compound & symmetry & method & result \\
\hline
UAgTlTe₃ & Cmcm & r2SCAN+rVV10 & principal component of the electric field gradient at the thallium site -2.60 ×10²¹ V/m²; asymmetry parameter of the electric field gradient at Tl 0.71; principal component of the electric field gradient at the silver site -2.09 ×10²¹ V/m²; asymmetry parameter of the electric field gradient at Ag 0.22 \\
La4CBiSb & Cmcm & r2SCAN+rVV10 & ρ × λ (worst axis) 66.4 ×10⁻¹⁶ Ω m²; spin polarisation of the current 20 % \\
UBeSr₂S₅ & Cmc2₁ & r2SCAN & conduction-band density-of-states effective mass 9.8 m₀; electron effective density of states (Nc) at 300 K 7.7e+20 cm^-3; energy distance to the next-lowest conduction band with the same spin orientation 0.00 eV; mh* 1.4 m₀; valence band DOS mass 2.4 m₀; effective density of states in the valence band at 300 K 9.3e+19 cm^-3 \\
Eu2AsI & R-3m & r2SCAN+rVV10 & occupied As 4p band center relative to the Fermi level -2.17 eV; I 5p PDOS per atom integrated over occupied states 5.2; occupied I 5p band center relative to the Fermi level -5.19 eV \\